| formula | case | theory | remark | result |
|---|---|---|---|---|
| amorphous Ga2O3 | O atom (neighbours Ga at 1.86 Å (which has 4 O), Ga at 1.90 Å (4 O), Ga at 1.94 Å (5 O)), defect-free, quenched sample 4, 1 eV broadening, energy scale calibrated to ZnO's measured peak | LAK with a full core hole on r2SCAN geometries | such values missed their lab check; a learned potential made the glass | O K-edge absorption threshold (taken at a cross-section of 0.25 Mb) 533.23 eV; centroid energy of the O K-edge absorption spectrum between 528 and 548 eV 538.36 eV; X-ray absorption peak energy Ep (O K edge, 1st of 2 peaks) 534.7 eV; energy of the 2nd of 2 peaks in the O K-edge XANES 537.2 eV |
| amorphous InGaZnO4 (cooled at 3 K/ps) | O atom (neighbours In at 2.05 Å (which has 6 O), In at 2.06 Å (6 O), In at 2.34 Å (6 O)), defect-free, quenched sample 4, 1 eV broadening, energy scale calibrated to ZnO's measured peak | LAK with a full core hole on r2SCAN geometries | such values missed their lab check; a learned potential made the glass | O K-edge absorption threshold (taken at a cross-section of 0.25 Mb) 531.23 eV; centroid energy of the O K-edge absorption spectrum between 528 and 548 eV 538.07 eV; X-ray absorption peak energy Ep (O K edge, 1st of 3 peaks) 532.8 eV; energy of the 2nd of 3 peaks in the O K-edge XANES 536.4 eV; photon energy at the 3rd of 3 O K-edge absorption maxima 541.9 eV |
| amorphous phase of In-Ga-Zn-O with 5:1:3 cation stoichiometry | O atom (of a hydroxyl; neighbours Zn at 2.03 Å (which has 4 O), Zn at 2.08 Å (4 O), In at 2.28 Å (6 O); H at 0.996 Å; 1.0 Å from the defect) at interstitial H (charge +1; as a hydroxyl; nearest metals Zn at 2.3 Å, Zn at 2.6 Å, In at 2.6 Å, In at 2.6 Å and Ga at 2.8 Å), 1 eV broadening, energy scale calibrated to ZnO's measured peak | LAK with a full core hole on r2SCAN geometries | such values missed their lab check; a learned potential made the glass | O K-edge absorption threshold (taken at a cross-section of 0.25 Mb) 533.82 eV; centroid energy of the O K-edge absorption spectrum between 528 and 548 eV 539.28 eV; O K-edge NEXAFS peak energy (sole peak) 538.7 eV |
| a-In-Zn-O (cation ratio In:Zn = 1:1) | O atom (neighbours Zn at 1.93 Å (which has 4 O), In at 2.08 Å (5 O), Zn at 2.12 Å (4 O), In at 2.24 Å (6 O); 2.93 Å from the defect) at an O vacancy (charge +2; the missing O was bonded to 1 In and 3 Zn; nearest metals Zn at 2.3 Å, Zn at 2.3 Å, Zn at 2.5 Å, In at 2.5 Å and Zn at 3.0 Å), 1 eV broadening, energy scale calibrated to ZnO's measured peak | r2SCAN with half a core hole | such values missed their lab check; a learned potential made the glass | O K-edge absorption threshold (taken at a cross-section of 0.25 Mb) 531.23 eV; centroid energy of the O K-edge absorption spectrum between 528 and 548 eV 538.69 eV; X-ray absorption peak energy Ep (O K edge, 1st of 3 peaks) 534.2 eV; energy of the 2nd of 3 peaks in the O K-edge XANES 537.3 eV; photon energy at the 3rd of 3 O K-edge absorption maxima 540.9 eV |